M-type lutetium tantalate by HSE06 hybrid DFT => ΔEf -3.35 eV/atom
GeNiPtSr (P2/m), 1 + 1 superlattice by rev-vdW-DF2 (remark: doubtful: it includes the strain energy of another functional's geometry) => ΔEf -0.56 eV/atom
AgAuCuS2 (P4/mmm), 1 + 1 superlattice by r2SCAN meta-GGA => ΔEf -0.08 eV/atom
OSc2Zr (P63/mmc) by SevenNet-l3i5 (machine-learned potential) (remark: doubtful: it relaxed to a cell whose proportions differ from the given one's by over 8%) => ΔEf -1.23 eV/atom